Si(111) with H termination away from the reaction site, reaction Si2H6(g) → SiH3* + SiH3* (dissociative adsorption) at two neighbouring top atoms (bare Si and bare Si), 1.15 nm² surface cell; RPBE//r²SCAN+rVV10 (remark: r2SCAN+rVV10 missed its lab check on barriers); E_a from the adsorbed state 0.70 eV; transition-state energy relative to the separated reactants 0.97 eV; reverse activation energy 3.02 eV; overall energy barrier (largest rise from any state to a later one) 0.97 eV
F-covered α-cristobalite SiO2(101), 4.9 F per nm², ligand transfer F* + NbCl5 → Cl* + NbFCl4, which hands Cl to a top Si atom (originally bonded to 3 O and 1 F), 1.63 nm² surface cell; ωB97M-V//r²SCAN+rVV10 with a CCSD(T) cluster correction (remark: r2SCAN+rVV10 missed its lab check on barriers; a higher saddle may lie on the way); E_a from the adsorbed state 1.14 eV; transition-state energy relative to the separated reactants 0.69 eV; reverse activation barrier relative to the adsorbed products 0.75 eV; effective barrier including desorption, defined as the largest rise from any state to a later state 1.14 eV